| Compound | Symmetry | Case | Functional | Remark | Specific surface energy [J m⁻²] |
|---|---|---|---|---|---|
| Tl2CdGeS4 | #121 | (001) surface plane, 13.0 Å thin film | DFT-r2SCAN | - | 0.84 |
| Ta2VMo3 | #123 | (101) surface plane, 11.9 Å thin film | DFT-r2SCAN | - | 3.25 |
| MnCo2Ga3 | #123 | (110) surface plane, 5.9 Å thin film | DFT-PBEsol | - | 1.79 |
| NbFe4B2 | #65 | (100) surface plane, 8.4 Å thin film | DFT-PBEsol | - | 3.55 |
| Ti6O | Cmmm | (100) surface, 8.8 Å film | vdW-DF-cx | doubtful: it includes the strain energy of another functional's geometry | 2.38 |
| Pd3AgTe | #11 | (010) surface plane, 4.7 Å thin film | HISS | doubtful: it includes the strain energy of another functional's geometry | 0.76 |
| CrPdAs | #62 | (010) surface plane, 3.8 Å thin film | PET-OMat-S (machine-learned potential) | - | 0.99 |
| SrMgSi | #62 | (100) surface plane, 3.9 Å thin film | CHGNet 0.3.0+D3(BJ) (machine-learned potential) | - | 0.75 |
| NaZr2AsTe2 | #166 | (11-20) surface plane, 5.9 Å thin film | rMS-RPBEl | doubtful: it includes the strain energy of another functional's geometry | 0.69 |
| Co2ZnGe | #123 | (110) surface plane, 8.0 Å thin film | DFT-PBEsol | - | 1.57 |
| L12 Mn3Sb | - | (111) surface plane, 8.7 Å thin film | DFT-r2SCAN | - | 1.28 |
| PdSn | P63/mmc | (11-20) surface, 8.1 Å film | DFT-PBEsol | - | 1.19 |
| Nb2Mo3 | P4/mmm | (110) surface, 4.5 Å film | r2SCAN+SOC | doubtful: it includes the strain energy of another functional's geometry | 2.82 |
| Mg4ZnSn3 | #123 | (110) surface plane, 9.1 Å thin film | rev-vdW-DF2 | doubtful: it includes the strain energy of another functional's geometry | 0.56 |
| ordered InP0.5As0.5 | #26 | (010) surface plane, 21.9 Å thin film | DFT-HSE06 | - | 0.50 |
| PdNi4 | #87 | (110) surface plane, 12.0 Å thin film | DFT-PBEsol | - | 2.67 |